First-principles data

1. decomposition of surface-bound HCOOH to surface-bound COOH and H on Rh(111) with 6.0 coadsorbed Cl atoms per nm², supercell area of 1.01 nm²: harmonic transition-state theory on r2SCAN+rVV10//rev-vdW-DF2 (remark: the same calculation in rev-vdW-DF2 missed its lab check on clean surfaces' barriers; any barrier to entering the layer is left out; the slab's lower magnetic state isn't used) log10 of the reaction probability per collision from the gas (300 °C, if the layer doesn't block it) -0.8
2. reaction Ru(EtCp)2* → Ru(cyclo[C(CHCH3)CHCHCHCH])(EtCp)* + H* on Ru(0001) precovered with 3.8 NH per nm², supercell area of 1.59 nm²: harmonic transition-state theory on r2SCAN+rVV10//rev-vdW-DF2 (remark: the same calculation in rev-vdW-DF2 missed its lab check on clean surfaces' barriers; any barrier to entering the layer is left out; may be too fast, as any rise to the separated fragments isn't counted) log10 of the reaction probability per collision from the gas (300 °C, if the layer doesn't block it) 0.0